DFT results

[HSE] Cl4 Mo1 O1 Tl1 [C2, no. 5], isolated sheet, 2L: ionization potential (IP) = 7.1 eV
[GGA-PBEsol] Al1 C4 Ta2 Ti1 [P2/m, no. 10], point defect Ta_Ti⁰, relative to the pure elements, supercell of 32 atoms (remark: doubtful): ΔE_f = 0.5 eV